Calculated properties

## ScSb5O9 in Cm
r2SCAN+rVV10 results
energy of formation: -1.72 eV/atom

## ZrP2Se6 in R3
r2SCAN+rVV10 results
energy of formation: -0.59 eV/atom

## ZrCs2Se3 in Cmcm
r2SCAN+rVV10 results
energy of formation: -1.64 eV/atom

## CoAl3O6 in R3
DFT-r2SCAN results
energy of formation: -2.79 eV/atom

## Nb2AgLaO7 in P4/mmm
DFT-r2SCAN results
energy of formation: -2.76 eV/atom

## copper silver sulfide (AgCuS) in Cmcm
r2SCAN+rVV10 results
energy of formation: -0.16 eV/atom

## Cu3Mn4ThO12 in Im-3
DFT-r2SCAN results
energy of formation: -2.00 eV/atom

## GaCdSbS in R3m
r2SCAN+rVV10 results
energy of formation: -0.48 eV/atom

## V3Te4Se2 in C2/m
r2SCAN+rVV10 results
energy of formation: -0.59 eV/atom

## Y3Zr2N4 in C2/m
DFT-r2SCAN results
energy of formation: -1.73 eV/atom

## Ga2Ca2O5 in Ima2
DFT-r2SCAN results
energy of formation: -2.63 eV/atom

## Mo2Y5O12 in C2
r2SCAN+U results
energy of formation: -3.35 eV/atom

## GaY3O6 in Cmc2_1
DFT-r2SCAN results
energy of formation: -3.45 eV/atom

## NbPS in Immm
DFT-r2SCAN results
energy of formation: -0.96 eV/atom

## CeCsS2 in R-3m
r2SCAN+rVV10 results
energy of formation: -2.13 eV/atom

## ReTeS in F-43m
r2SCAN+rVV10 results
energy of formation: -0.45 eV/atom